Computed values

Compound, Symmetry, Case, Theory, Remark, Result
alpha-quartz SiO₂, "P3₂21, trigonal", Cr(Si), r²SCAN with HSE06 band edges, less sure for a partly filled d or f shell; an unsure finite-size correction; the carriers may be the host's own; a charge may not be stable; the host's gap may be too narrow; this method missed its lab check, ε(2+/+) − E_v 0.61 eV; E_c − ε(2+/+) 7.18 eV
monoclinic Al₇BN₈, "Cm, monoclinic", "W(Al), atomically ordered alloy, substitution at the 4b Wyckoff site, 4 neighbouring N atoms, average site–N distance 1.90 Å", HSE06, "spin-orbit coupling matters here, and is left out; less sure for a partly filled d or f shell; the carriers may be the host's own; a charge may not be stable; the host's gap may be too narrow", ε(-/2-) − E_v 4.55 eV; E_c − ε(-/2-) 0.51 eV
zinc-blende GaP, -, "Li(Ga), most favourable atomic arrangement for each defect charge", r2SCAN, not checked against measurements, "ε(-/2-) − E_v 0.30 eV; pressure coefficient of the (-1/-2) charge transition level with respect to the valence band edge -2 meV/GPa; shift per unit pressure of the (-1/-2) trap depth measured from the conduction band edge, E_C − E_T -17 meV/GPa"
tetragonal zirconium oxide ZrO₂, "P4₂/nmc, tetragonal", Rh(Zr), G0W0@r²SCAN + r²SCAN relaxation energies, less sure for a partly filled d or f shell; the host's gap may be too narrow; not converged with the cell's size; not checked against measurements, ε(0/-) − E_v 2.72 eV; ε(-/3-) − E_v 3.82 eV; ε(3-/5-) − E_v 4.99 eV